Q: What does PBE give for orthorhombic zinc monoantimonide (space group Pbca, No. 61) (lattice parameters set to CdSb values)?
A: The N(E) within ~0.4 eV of EF is 0.105 states/eV per atom.